Calculated properties

Calculations on CdBeS2 (cadmium beryllium sulfide) (Pna2_1) with r2SCAN yield a mean Bader charge on cadmium atoms of 0.94 e, a mean Bader charge on beryllium atoms of 1.68 e and a mean Bader charge on sulfur atoms of -1.31 e. With r2SCAN, we obtain for Sr4AgSn3 intermetallic (Pmm2) a bare plasma frequency ωpl of 2.07 eV, a Fermi-surface rms average of vF of 3.80 ×10⁵ m/s, a bulk resistivity × electron mean free path of 48.1 ×10⁻¹⁶ Ω m², a min. plasma freq. of 0.94 eV, an ωp,max of 2.71 eV and a best-axis ρλ of 28.3 ×10⁻¹⁶ Ω m².